[CHGNet 0.3.0 (machine-learned potential)] IrSi (space group P213), -0.5% uniaxial strain along [001]: lowest optical phonon at the zone centre (negative if imaginary) = 58.47 cm⁻¹